DFT results

Task: estimate the LAK on r2SCAN geometries result for an O atom (bonded to 1 In, 1 Ga and 1 Zn; 3.37 Å from the defect) at interstitial H (charge +1; as a hydroxyl; nearest metals Ga at 2.4 Å, In at 2.6 Å, Zn at 2.8 Å, Ga at 3.2 Å and Zn at 3.3 Å) in low-density a-InGaZnO4 model with ρ = 4.75 g·cm⁻³ (remark: such values missed their lab check; a learned potential made the glass).
Answer: electric quadrupole coupling constant C_Q of the O-17 nucleus 3.44 MHz

Q: What does LC-ωPBE-D3(BJ)/SMD//B3LYP-D4 give for the aqueous oxidation of the Ge-Si bond of Ge(SiH3)(OH)2-SiH3 (a cluster model of SiGe) by HO2⁻ (3 further explicit waters, etchant at 1 mol/L, multistep oxidation) (remark: this method missed its lab check; the change with temperature is unreliable; another path, with a much lower barrier, may be taken instead; ωB97M-V's barriers for Ge and SiGe are far above those from measured etch rates)?
A: The lg(k/s⁻¹) per bond from Eyring theory at 80 °C and c(etchant) = 1 mol/L is 1.9.

Task: estimate the transition-state theory on r2SCAN+rVV10 with PBEsol's prefactor result for a single Cu adatom at a B-type step on Cu(111) with 50% Co in the edge row, at every other site (remark: this method missed its lab check on barriers; the added element's arrangement is assumed).
Answer: hopping rate per path along the step edge, at its foot, at 25 °C 330000 s⁻¹, hopping rate per path along the step edge, at its foot, at 100 °C 7.9e+06 s⁻¹, hopping rate per path along the step edge, at its foot, at 250 °C 2.9e+08 s⁻¹ and hopping rate per path along the step edge, at its foot, at 400 °C 2.2e+09 s⁻¹

Task: estimate the LDA result for t-ZrO2:Sr (P42/nmc) with 6.25% Sr on the cation sublattice and 3.12% charge-compensating V_O on the O sublattice (clamped to the polar phase's (001) plane at 0% biaxial strain, in its own lowest orientation, one quasi-random Zr30Sr2O62 cell) (remark: not checked against measurements).
Answer: pseudocubic short-axis length 5.022 Å, intermediate edge length of the pseudocubic cell 5.057 Å and longest pseudocubic lattice parameter 5.233 Å

Task: estimate the ωB97M-V//ωB97X-D3(BJ) result for the reaction CoI(CO)2(g) + e⁻ → CoI(CO)⁻(g) + CO(g) (remark: not checked against measurements; spin-contaminated).
Answer: thermochemical onset at 0 K -0.85 eV

Task: estimate the CCSD(T)//ωB97X-D3(BJ) result for gaseous Mo(O)Et (name: ethyloxomolybdenum) (remark: not checked against measurements).
Answer: vertical ionisation energy (VIE) 7.30 eV and electron affinity (vertical) 0.71 eV

Task: estimate the r2SCAN result for nitrogen incorporated in place of oxygen in an amorphous In-Zn-O network (In-to-Zn ratio of 1 to 5) (remark: a learned potential made the glass; not checked against measurements, and a related check on crystals missed; a single hole may be bound too weakly).
Answer: std. dev. of the charge-state transition level ε(+1/0) over sites 0.30 eV, std. dev. of the charge-state transition level ε(0/-1) over sites 0.10 eV, standard deviation across defect sites of the +1/0 thermodynamic transition level measured from the valence band edge 0.33 eV and standard deviation across defect sites of the 0/-1 thermodynamic transition level measured from the valence band edge 0.11 eV

Task: estimate the detailed balance with unit sticking on r2SCAN+rVV10//rev-vdW-DF2 result for WOI3 adspecies on the Si termination of tetragonal WSi2(112) (remark: the same calculation in rev-vdW-DF2 missed its lab check on binding energies; the surface itself rearranges; some starts fell apart, so it may be short-lived).
Answer: log10 of the desorption rate constant in s⁻¹ at 200 °C -23.2, log10 of the desorption rate constant in s⁻¹ at 300 °C -15.8 and log10 of the desorption rate constant in s⁻¹ at 400 °C -10.6

Q: What does HSE06-D3(BJ)//r2SCAN+rVV10 give for the etch step (*Si)2(*SiF)SiF + HF(g) → (*Si)(*SiF)SiF2 + *SiH (HF breaking the Si-Si back bond) on (2×1)-reconstructed Si(100) carrying one F on every dimer atom (1.18 nm² cell) (remark: r2SCAN+rVV10 missed its lab check on barriers)?
A: The reaction barrier with respect to the adsorbed reactant is 1.66 eV, the transition-state energy relative to the separated reactants is 1.34 eV and the barrier height for the reverse reaction is 1.90 eV.

Task: estimate the LAK on r2SCAN geometries result for an O atom (bonded to 2 Ga and 2 Zn at 1.84 to 2.44 Å) in amorphous In-Ga-Zn-O (In:Ga:Zn = 1:2:1) (defect-free, quenched sample 1) (remark: such values missed their lab check; a learned potential made the glass).
Answer: electric quadrupole coupling constant C_Q of the O-17 nucleus 3.74 MHz

Task: estimate the B2GP-PLYP-D3(BJ)//ωB97X-D3(BJ) result for the gas-phase dissociative electron attachment e⁻ + InMe3(CO) → InMe2(CO)⁻ + CH3 (remark: not checked against measurements).
Answer: thermochemical onset at 0 K 1.49 eV

Task: estimate the r2SCAN with HSE06 band edges result for a substitutional Ge impurity at the Zr site in ordered Hf0.5Zr0.5O2 (No. 2) (an ordered alloy) (remark: the carriers may be the host's own; a charge may not be stable).
Answer: most positive thermodynamically stable charge state 2 e

Q: What does ωB97M-V/SMD//B3LYP-D4 give for the first transition state in the aqueous cleavage of the Si-O bond of Si(OSiH3)(OH)2-OSiH3 (a cluster model of SiO2) by HF with HCl (3 further explicit waters, etchant at 1 mol/L, its parts already together, associative path; at this point: Si-F forms and 3 H transfers)?
A: The bond order (Wiberg) of the Si–O linkage to the departing fragment is 0.75, the IAO atomic charge at the Si centre is 1.93 e, the IAO charge q(O) of the leaving atom is -1.01 e and the Wiberg bond order (WBO) of the forming silicon–fluorine bond is 0.17.

Task: estimate the rev-vdW-DF2 result for Ni(Me-amd) adsorbed on Al/Ni-terminated NiAl(110) precovered with 4.9 CN per nm² (1.64 nm² cell, Me-amd: N,N'-dimethylacetamidinate).
Answer: d_Ni–C of the adsorbed species 2.26 Å and internal C-C bond length of the adsorbate 1.50 Å

Task: estimate the PBE0-D3(BJ)//ωB97X-D3(BJ) result for the gas-phase dissociative electron attachment e⁻ + RuMeF → RuF + CH3⁻ (remark: not checked against measurements).
Answer: thermochemical onset at 0 K 2.60 eV

Task: estimate the HSE06-D3(BJ)//r2SCAN+rVV10 result for the etch step (*O)3Zr(OH) + HF(g) → (*O)3ZrF + H2O(g) (HF replacing OH; Zr in place of the reacting Si atom) on single-silanol-terminated (101) surface of α-cristobalite SiO2 with a hydroxyl density of 4.9 nm⁻² (1.63 nm² cell).
Answer: computed initial thin-slab band gap including surface states 7.52 eV, E_HOMO − E_vac of the slab before reaction -9.06 eV, vacuum-referenced lowest unoccupied eigenvalue of the slab prior to the step -1.54 eV, computed gap between the highest occupied and lowest unoccupied levels of the thin slab, surface states included, after the step and loss of any gaseous product 7.65 eV, E_HOMO of the reacted slab (E_vac = 0, any gas product removed) -9.10 eV and E_LUMO of the reacted slab (E_vac = 0, any gas product removed) -1.46 eV

Q: What does CCSD(T)//ωB97X-D3(BJ) give for the gas-phase DEA reaction SiH2(AsH3) + e⁻ → SiH(AsH3) + H⁻ (remark: not checked against measurements)?
A: The thermochemical onset at 0 K is 2.49 eV.

Task: estimate the r2SCAN result for an O self-interstitial in baddeleyite-type HfO2 (charge -2, atom: Hf with 8 O at 2.05 to 2.36 Å, 2.1 Å from the defect).
Answer: ground-state Bader charge of Hf 2.62 e and Bader charge difference Δq of Hf (defective minus pristine crystal) -0.03 e

Task: estimate the RPBE-D3//r2SCAN+rVV10 result for MeSH adsorbed on bare α-MoO3(010) (coverage 0.77 per nm², intact) (remark: not checked against measurements; the gap nearly closes, so it's sensitive to the cell and method).
Answer: adsorption energy, defined as E(adsorbate/surface) − E(surface) − E(free adsorbate) -0.30 eV

Q: What does r2SCAN-D4/SMD//B3LYP-D4 with 12 explicit outer waters give for the aqueous complexation reaction [Bi(NH3)4(H2O)4]3+ + NH3 = [Bi(NH3)5(H2O)3]3+ + H2O (remark: the same calculation in ωB97M-V/SMD missed its lab check; the method's mean absolute error on like measurements is 1.9 log units)?
A: The log₁₀ K_bind (25 °C) is -0.4.

Task: estimate the transition-state theory on optB88-vdW//r2SCAN+rVV10 result for the reaction MoF6 → MoF5* + F* at a full inhibitor layer of bis(dimethylamino)dimethylsilane (bound by SiMe2(NMe2)2 + H* → SiC4H12N* + C2H7N; 1.8 per nm²) on amorphous Al2O3 with 7.2 OH per nm² (1.11 nm² cell, gas at 10 Pa) (remark: not checked against measurements; from a constrained structure, not a true saddle; in the adsorbed product the ligand only bridges to the surface; one patch of a glass that a learned potential made; other bonds change too; the slab has a lower form; the top may be a constrained point on the way into the layer; with estimated vibrations).
Answer: lg(r_net / s⁻¹) per site, competing pathways excluded, T = 250 °C 3.1, lg(r_net / s⁻¹) per site, competing pathways excluded, T = 400 °C 2.5 and lg(r_net / s⁻¹) per site, competing pathways excluded, T = 550 °C 0.2

Task: estimate the PBEsol result for indium-doped wurtzite AlN (8.33% of cation sites) with dopants only in alternate basal planes (stress-free, Al44In4N48 cell, uniform polarization reversal through the layered hexagonal structure) (remark: the same calculation in r2SCAN+rVV10 missed its lab check; real films switch at far lower fields).
Answer: Ec,int from the path's maximum slope, forward direction 31.3 MV/cm and intrinsic coercive field from the maximum slope of the switching path, backward 31.3 MV/cm

Task: estimate the a collision-limit estimate on ωB97M-V//PBE0-D3(BJ) result for the gas-phase reaction Mo(CO)5(N2) → Mo(CO)5 + N2 (remark: not checked against measurements).
Answer: common logarithm of an upper bound on the high-pressure-limit rate constant in s⁻¹ at 200 °C 9.1, common logarithm of an upper bound on the high-pressure-limit rate constant in s⁻¹ at 300 °C 10.6 and common logarithm of an upper bound on the high-pressure-limit rate constant in s⁻¹ at 400 °C 11.6

Q: What does r2SCAN give for diffusion of W-site Si via W vacancies in alpha-W (path: the lowest for long-range travel) (remark: the same calculation in PBEsol missed its lab check)?
A: The ΔVm (> 0 if the migration barrier rises under compression) is 0.2 Å^3, the strain derivative of the migration barrier for biaxial strain in the (110) plane (tensile positive), minimum over orientations is -77 meV/%, the strain derivative of the migration barrier for biaxial strain in the (110) plane (tensile positive), maximum over orientations is 51 meV/%, the min. dE_m/dε over orientations (uniaxial stress ∥ [100], tensile ε > 0) is -12 meV/% and the maximum strain derivative of the migration barrier over orientations, uniaxial stress along [100] (tensile strain positive) is 3 meV/%.